Calculated properties

When LaNiSi [I41md] is calculated with r2SCAN+rVV10, the density is 6.18 g/cm³, the cohesive energy is 5.39 eV/atom and the states at Fermi level is 0.80 per eV per atom. We ran r2SCAN on Li2PtP [P-6m2] and found that its density is 6.76 g/cm³, its energy above competing phases is 14 meV/atom and its states at Fermi level is 0.28 per eV per atom. When PtAu2 [I4/mmm] is calculated with r2SCAN, the density is 19.45 g/cm³, the energy above competing phases is 32 meV/atom and the states at Fermi level is 0.42 per eV per atom. When CsHgCl3 [P4/mbm] is calculated with r2SCAN+rVV10, the density is 4.85 g/cm³, the energy above competing phases is -8 meV/atom and the cohesive energy is 2.59 eV/atom. We ran r2SCAN on LaNbO4 [I41/amd] and found that its density is 4.96 g/cm³ and its cohesive energy is 6.95 eV/atom. Experiment gives LaNbO4 (monoclinic, C2/c) a density of 5.906 g/cm³ (powder, X-ray density, XRD unit cell). We ran r2SCAN+U on K2NiFeO4 [I-4] and found that its density is 3.48 g/cm³ and its energy above competing phases is 28 meV/atom. When K2PtAs2 [Cmcm] is calculated with r2SCAN, the density is 4.98 g/cm³ and the energy above competing phases is 8 meV/atom. We ran r2SCAN+rVV10 on Mo2PoSe4 [P-3m1] and found that its density is 7.45 g/cm³, its energy above competing phases is 50 meV/atom, its cohesive energy is 4.21 eV/atom and its states at Fermi level is 0.12 per eV per atom.